We ran hybrid DFT (HSE06) on Hg3TeO6 (Ia-3) and found that its computed VBM–CBM gap is 2.56 eV.